Compound; Space group; Case; Functional; Remark; Result
monoclinic zirconium dioxide; P21/c; point defect Co_i, under the most favourable growth conditions for the dopant, Δμ_Co = 0 eV relative to the elemental phase; r2SCAN with HSE06 band edges; "a lower state may be missing; an unsure finite-size correction; not checked against measurements"; formation energy at the VBM for charge state +4 -5.46 eV
rutile TiO2; P42/mnm; Pb on Ti's site, in the growth that favours it most, with chemical potentials relative to the elements of -1.73 eV for Pb and -7.76 eV for Ti; r2SCAN with HSE06 band edges; not checked against measurements; "formation energy at the VBM for charge state 0 1.77 eV; formation energy at the VBM for charge state -1 4.51 eV; formation energy at the VBM for charge state -2 6.95 eV; energy of defect formation with the Fermi level at the gap centre 1.77 eV"